First-principles data

At the HSE level, Al3B2Sb5 (#119) shows a computed band gap of 0.74 eV.
At the HSE level, Ti3VO8 (#71) (-0.75% isotropic strain within the (100) plane) shows a computed band gap of 2.40 eV.
At the DFT-LDA level, KAg2AsCl6 (#146) (at the lattice parameters of KAg2SbCl6) shows a computed band gap of 2.57 eV.
According to TM, NbPt3 (#221) has a computed band gap of 0.00 eV.
According to r²SCAN, Ir3Fe3Cu2 (#65) (-3.6% (001) biaxial strain, out-of-plane dimension fixed) has a computed band gap of 0.00 eV.
At the r²SCAN+rVV10 level, Cs2Tl2NiPdSe4 (Pmm2) shows a computed band gap of 0.41 eV.
At the HSE level, rock salt potassium bromide (#225) shows a computed band gap of 5.54 eV. As measured, it has a band gap of 7.5 eV (NaCl structure, approximate value).
At the HSE level, SnGeSe4 (P-42c) shows a computed band gap of 1.43 eV.
According to GGA-PBEsol, HfTaW2Ge2 (#99) has a computed band gap of 0.00 eV.
According to TASK, BaPd2S4 (#11) (+1.6% (001) biaxial strain, out-of-plane dimension fixed) has a computed band gap of 1.29 eV.
According to GW (G0W0 from r²SCAN), Mg4CdHgS6 (#1) has a computed band gap of 3.61 eV.
According to r²SCAN+rVV10, C12H28NiP2Se4 (#14) (at 4.5 gigapascals) has a computed band gap of 1.32 eV.